A Mo-on-Al substitution (Mo$_\text{Al}$) in OsAl (Pm$\bar{3}$m, #221) (chemical potentials bounded by the elemental phases or spontaneous vacancy formation, competing compounds not considered) was studied in optB86b-vdW on r2SCAN geometries (remark: not checked against measurements), where its solution energy of Mo under Os-rich conditions, relative to bulk Mo equals -0.24 eV and its solution energy of Mo under Al-rich conditions, relative to bulk Mo equals 0.50 eV.